{"compound": "Nb2SnMoS8", "system": "two-dimensional crystal, uniaxial Δa/a_0 = +3.2% at fixed transverse dimensions, with a the shortest lattice vector", "method": "DFT-PBE", "calculated bandgap [eV]": 0.00}
{"compound": "Al2Sn", "space_group": "I4/mmm", "method": "rev-vdW-DF2", "remark": "doubtful: it relaxed to a cell whose proportions differ from the given one's by over 8%", "calculated bandgap [eV]": 0.00}
{"compound": "Ag2Ni3Sn2", "space_group": "Cm", "system": "(010) plane strained biaxially by -1.5%", "method": "DFT-PBEsol", "average DOS within approximately ±0.2 eV of the Fermi level [states/eV per atom]": 0.600, "energy difference ΔE with respect to the unstrained lattice [meV per atom]": 3.508, "mean in-plane stress (negative in compression) [GPa]": -2.363}
{"compound": "LaIr3Ge2", "space_group": "P6/mmm", "system": "+3% uniaxial strain parallel to [1-100]", "method": "DFT-PBE", "atomic volume [Å³ per atom]": 18.5}
{"compound": "ordered Zr0.5Ti0.5N", "space_group": "P4/mmm", "system": "(001) plane strained biaxially by +1.2%", "method": "MACE-MPA-0 (machine-learned potential)", "energy difference ΔE with respect to the unstrained lattice [meV per atom]": 5.153, "mean in-plane stress (negative in compression) [GPa]": 6.033}
{"compound": "TaGe2 (tantalum digermanide)", "space_group": "I4/mmm", "method": "DFT-PBEsol", "a-axis length [Å]": 3.360, "lattice parameter c [Å]": 8.444, "theoretical density [g/cm^3]": 11.37, "average nearest-neighbour interatomic distance [Å]": 2.750, "smallest first-neighbour distance of germanium [Å]": 2.750, "largest Ge–ligand distance in the first coordination shell [Å]": 2.837, "measured": "TaGe2 (CrSi2 type, P6222): density = 11.392 g/cm³ (X-ray density)"}
{"compound": "GaAl2PAs2", "space_group": "I-4m2", "system": "(001) plane strained biaxially by +3%", "method": "PET-OMAD-S (machine-learned potential)", "energy difference ΔE with respect to the unstrained lattice [meV per atom]": 12.05, "mean in-plane stress (negative in compression) [GPa]": 2.866}
{"compound": "Mo4S3Se3Te2", "space_group": "Pm", "system": "(001) plane strained biaxially by -3%", "method": "PBE+D3(BJ)", "a-axis length [Å]": 5.498, "b-axis lattice constant [Å]": 3.184, "lattice parameter c [Å]": 12.94, "theoretical density [g/cm^3]": 7.130, "average nearest-neighbour interatomic distance [Å]": 2.468, "smallest first-neighbour distance of tellurium [Å]": 2.693}
{"compound": "Ca2Hg2CSe", "space_group": "P-6", "method": "DFT-r2SCAN", "average DOS within approximately ±0.4 eV of the Fermi level [states/eV per atom]": 0.260}
{"compound": "ordered SnS0.75Se1.25", "space_group": "Cm", "system": "(100) plane strained biaxially by +2%", "method": "PBE+D3(BJ)", "electron effective mass [m_e]": 0.28}
{"compound": "ordered CaS0.5Se0.5", "space_group": "P-6m2", "method": "DFT-PBE", "bulk modulus B_0 [GPa]": 41}
{"compound": "Ga2CS", "space_group": "P3m1", "system": "(10-10) plane strained biaxially by +3.6%", "method": "HSE06@PBE", "calculated minimum direct energy gap [eV]": 1.693}
{"compound": "RhAl3", "space_group": "Pm-3m", "system": "+2% strain along [111], no Poisson relaxation", "method": "DFT-PBEsol", "average DOS within approximately ±0.2 eV of the Fermi level [states/eV per atom]": 0.323, "average Fermi velocity [10⁵ m/s]": 6.171, "energy difference ΔE with respect to the unstrained lattice [meV per atom]": 3.407, "uniaxial normal stress (compression negative) [GPa]": 3.746}
{"compound": "NaSr2AsI2", "space_group": "P-6m2", "method": "HSE06@PBE", "calculated minimum direct energy gap [eV]": 1.563}
{"compound": "In3GaTe2Se2", "space_group": "P3m1", "system": "(0001) plane strained biaxially by +2%", "method": "PBE+D3(BJ)", "energy difference ΔE with respect to the unstrained lattice [meV per atom]": 4.557, "mean in-plane stress (negative in compression) [GPa]": 1.216}
{"compound": "Mg4VN4", "space_group": "P-43m", "method": "PET-OMat-S (machine-learned potential)", "formation energy from the elements [eV/atom]": -0.39}
{"compound": "Ag7In5", "space_group": "Imm2", "system": "+0.8% uniaxial strain along [100]", "method": "PET-OMat-S (machine-learned potential)", "atomic volume [Å³ per atom]": 20.5}
{"compound": "WSSe", "system": "sheet, +3.2% biaxial strain in its plane", "method": "DFT-PBEsol", "orientationally averaged effective hole mass (harmonic average) [m_e]": 1.556, "energy difference ΔE with respect to the unstrained lattice [meV per atom]": 29.61, "mean in-plane stress (σ_xx + σ_yy)/2 (negative in compression) [N/m]": 4.625}
{"compound": "CrPCl", "system": "sheet, +3% uniaxial strain in its plane, at right angles to a shortest lattice vector", "method": "WC", "total magnetic moment per atom [μB per atom]": 0.67}
{"compound": "Cd2SnGeO6", "space_group": "R3", "method": "PBEsol+D3", "remark": "doubtful", "orientationally averaged effective hole mass (harmonic average) [m_e]": 2.424}
{"compound": "cubic barium titanate", "system": "-3.6% uniaxial strain parallel to [111]", "method": "HSE03", "calculated bandgap [eV]": 2.74, "measured": "unstrained BaTiO3 (Pm-3m): band gap = 3.41 eV (thermal gap from high-temperature equilibrium conductivity (above 600 C), conductivity minimum vs PO2)"}
{"compound": "CrFe3Ge8", "space_group": "C222", "method": "SevenNet-0 (machine-learned potential)", "remark": "doubtful: it relaxed to a cell whose proportions differ from the given one's by over 8%", "frequency of the lowest Γ-point optical mode (negative values denote imaginary frequencies) [cm-1]": -34.06}
{"compound": "PtPdNi2Si4", "space_group": "Pm", "system": "(010) plane strained biaxially by -3.6%", "method": "RPBE", "atomic volume [Å³ per atom]": 13.7}
{"compound": "Mo3SnSe8", "system": "two-dimensional crystal", "method": "DFT (LDA)", "calculated bandgap [eV]": 0.00}
{"compound": "SnSi3", "space_group": "R3m", "method": "DFT-PBE", "remark": "doubtful: the gap is so narrow that the bands may be crossed or inverted", "calculated bandgap [eV]": 0.14}
{"compound": "β-tin nitride", "method": "DFT-PBEsol", "frequency of the lowest Γ-point optical mode (negative values denote imaginary frequencies) [cm-1]": 35.19}
{"compound": "Na2Li2SSe", "space_group": "R3m", "method": "DFT-r2SCAN", "atomic volume [Å³ per atom]": 21.1}
{"compound": "SnPtTe4", "system": "two-dimensional crystal", "method": "DFT-r2SCAN", "calculated bandgap [eV]": 0.22}
{"compound": "α-bismuth monoiodide", "system": "C2/m starting geometry (form 2)", "method": "r2SCAN+D3(BJ)", "remark": "doubtful: it includes the strain energy of another functional's geometry", "formation energy from the elements [eV/atom]": -0.51}
{"compound": "Sr2AsF", "space_group": "P4/mmm", "system": "(001) plane strained biaxially by -3%", "method": "DFT-r2SCAN", "atomic volume [Å³ per atom]": 24.8}
{"compound": "AlB3N2P2", "space_group": "P-6m2", "method": "GFN1-xTB (tight binding)", "remark": "doubtful: it relaxed to a cell whose proportions differ from the given one's by over 8%; without LO-TO splitting", "ω_max(Γ) [cm-1]": 879}
{"compound": "In2TeSe", "system": "sheet", "method": "DFT-PBE", "frequency of the lowest Γ-point optical mode (negative values denote imaginary frequencies) [cm-1]": 33.88}